Calculated properties

formula  space group  case  theory  atomic volume [Å³/atom]
InSi2VO8  No. 119  -  vdW-DF-C09  10.2
Si5C3Ge2  No. 44  -  PBE  13.7
ordered W0.5Mo0.5  No. 65  -  PBE  15.9
MnFe4Ni11 intermetallic  No. 8  -  PBE  11.3
Ti2C  Fd-3m  -  PBEsol  13.0
ordered In0.5Al0.5Sb  No. 160  -  PET-MAD-S 1.6 (machine-learned potential)  32.1
Ge2Bi2Te5  Cm  -  LDA  31.0
ordered Ga0.75Al0.25P  No. 25  uniaxial [001] strain of -3%  GFN1-xTB (tight binding)  22.0